Calculated properties

DFT (r2SCAN) predicts that SrNbO2 (space group #71) has a calculated E_g (direct) of 0.30 eV.
DFT (r2SCAN) gives Al2MoO5 (space group #15) a density of 5.05 g/cm3, an energy relative to competing phases of 41 meV atom⁻¹, a cohesive energy per atom of 6.19 eV atom⁻¹ and a DOS(E_F) of 0.07 per eV per atom.
DFT (r2SCAN) gives CaSc5Mn3 (space group #1) a calculated E_g of 0.00 eV.
r2SCAN+U gives MgFe3O4 (space group #10) a magnetization M of 0.00 μB per atom.